Calculated properties

compound & space group & system & measured & theory & remark & result \\
\hline
Lu2CuFeO6 & P21/c & - & - & r2SCAN+U & - & heat of formation -2.54 eV per atom \\
ε-OTi & - & temperature: 300 & OTi (cubic NaCl type, Fm-3m): thermal conductivity 11 W/(m K) & Boltzmann equation in PET-OMat, on a structure that the potential relaxed and DFT didn't & without scattering by electrons or spins; metallic, and in good metals electrons carry most of the heat; the lattice part leaves out scattering by electrons, so may be too high & mean phonon thermal conductivity κph at 300 K from the Peierls-Boltzmann equation with a learned interatomic potential 46.18 W/m-K; BTE-calculated κ_latt in the direction of easiest heat flow at 300 K (ML interatomic potential) 55.35 W/m-K; lattice thermal conductivity along the least conductive direction at 300 K (BTE, machine-learned potential) 41.59 W/m-K; anisotropy factor κ_lat(max)/κ_lat(min) at T = 300 K from the BTE with MLIP force constants 1.33; Tr(κL)/3 of the isotope-pure crystal at 300 K from the phonon Boltzmann equation with an ML interatomic potential 48.87 W/m-K; κph(300 K) along a from Boltzmann transport with a machine-learned force field 41.59 W/m-K \\
trigonal SbTe & #164 & - & - & optB86b-vdW & - & calculated bandgap 0.00 eV \\
trigonal CaGa4NaP4 & #164 & - & - & PBEsol & - & mean atomic volume 20.6 Å³ per atom \\
tetragonal ordered ZnSn0.5Ge0.5N2 & #121 & temperature: 300 & - & Boltzmann equation in r2SCAN+rVV10 & - & average lattice thermal conductivity at 300 K (r2SCAN+rVV10) 50.8 W/m-K; lowest directional κL at 300 K (r2SCAN, phonon BTE) 48.07 W/m-K; ratio of largest to smallest principal lattice thermal conductivity at 300 K from the phonon Boltzmann equation at the r²SCAN level 1.09; r2SCAN Boltzmann-equation mean phonon linewidth relative to frequency at 300 K 0.42 %; ratio of coherence conductivity κc to total lattice thermal conductivity κL at 300 K (BTE with the r2SCAN functional) 0.34 % \\
orthorhombic MgSe2 & #58 & - & - & r²SCAN & - & net magnetic moment μ 0.00 μ_B/atom \\
monoclinic Al5AsCa4O14 & #8 & - & - & r²SCAN & - & heat of formation -3.07 eV per atom \\
monoclinic BiGd3O14Ti4 & #4 & temperature: 300 & - & Boltzmann equation in r2SCAN+U & - & mode-averaged phonon linewidth normalized by frequency at 300 K in r2SCAN with a Hubbard U correction 3.0 %; coherence fraction κC/κL at 300 K (r2SCAN+U, BTE) 28.23 % \\
Mg2AuGa8 & P4/mmm & (313) surface & - & r²SCAN & - & E_vac − EF 4.17 eV \\
Ni14O15 & I4/m & - & - & r²SCAN & - & crystal density 6.64 g/cm3; energy above the convex hull of competing phases 34 meV atom⁻¹; cohesive energy 4.84 eV per atom; total density of states (TDOS) at EF 0.32 per eV per atom \\
rhombohedral ScV2MoC3H & #160 & - & - & phonons alone in r2SCAN, at 300 K & - & electron mean free path λ at 300 K (r2SCAN) 2.6 nm \\
SrTe3 & P-421m & - & - & r2SCAN+rVV10 & - & mean atomic volume 33.0 Å³ per atom \\
orthorhombic IrO7Sm3 & #19 & temperature: 300 & - & Boltzmann equation in r2SCAN & without scattering by spins & lattice thermal conductivity (κxx + κyy + κzz)/3 at 300 K in r2SCAN 2.41 W/m-K; lowest directional κL at 300 K (r2SCAN, phonon BTE) 1.73 W/m-K; ratio of largest to smallest principal lattice thermal conductivity at 300 K from the phonon Boltzmann equation at the r²SCAN level 1.67 \\
tetragonal Be5CdSe6 & #115 & - & - & HSE06 & - & calculated Eg^dir 3.23 eV; calculated band gap including spin-orbit coupling 3.12 eV; crystal density 4.66 g/cm3; energy above the convex hull of competing phases 44 meV atom⁻¹ \\
orthorhombic GeSe3Zn & #20 & - & - & r2SCAN+rVV10 & - & modulus of rigidity (G) 21 GPa; E-modulus 53 GPa \\
Mg6Pd3Sn & P4/mmm & - & - & PBEsol & - & resistivity of a square wire of width 8 nm at 300 K 16.6 μΩ-cm \\